DFT results

formula	space group	case	measured	theory	remark	result
Sc₂GeTe₄	C2/m, monoclinic	-	-	strained cells' levels (r2SCAN, without spin-orbit coupling)	-	DP constant for holes 1.4 eV
Rb2Se3	Cmc21	-	-	r2SCAN+rVV10	-	net magnetization 0.00 μ_B/atom
CaHf(AsO4)2	C2/m	-	-	r2SCAN+rVV10	-	volume 13.7 Å3/atom
(011̄8) Al₂AgPr surface	R3̄m, rhombohedral	-	-	DFT-r2SCAN	-	surface energy 1.22 J/m^2
MnSe₂O₆	P2₁/c, monoclinic	-	-	r2SCAN+U	-	max. atomic moment 2.62 Bohr magnetons; magnetization 0.28 T; magnetic energy difference ΔE = E_other − EFM (lowest-energy other order) 3 meV per magnetic atom
CuGd₃O₆	P1̄, triclinic	-	-	DFT-r2SCAN	-	first peak position above the first inflection point 0.4 eV
Rb5ErO4	Pmmn	-	-	PBEsol, with the gap widened to HSE06's	4f levels left out	ion-clamped dielectric constant (Eg increased to the HSE06 value) 2.8; total (electronic + ionic) dielectric constant with the gap shifted to that of HSE06 8.0
AlNi₇	I4/mmm, tetragonal	-	-	DFT-PBEsol	-	max. atomic moment 0.49 Bohr magnetons; magnetization 0.36 T; magnitude of the spin polarisation of the Fermi-level density of states 77 %; magnetic energy difference ΔE = E_other − EFM (lowest-energy other order) 15 meV per magnetic atom
ilmenite SnMgO₃	-	temperature: 300, grain: 20	SnMgO3 (phase not stated): thermal conductivity = 0.0808 W/(cm K) (321.7 K, bulk density 5.18 g/cm3, water absorption 0.26%)	DFT-PBEsol	-	lattice thermal conductivity κl parallel to c at T = 300 K from Boltzmann transport calculations with the PBEsol functional 11.81 W/(m K)
NiZnAs₂O₇	P2₁/c, monoclinic	-	-	r2SCAN+U	-	volume 12.1 Å3/atom
(101̄0) ErCl₃ surface	P6₃/mmc, hexagonal	-	-	r2SCAN+rVV10	-	surface energy 0.06 J/m^2
(3 2 1) Zn₉Cu₇ surface	Pm3̄m, cubic	-	-	DFT-r2SCAN	-	surface energy 1.38 J/m^2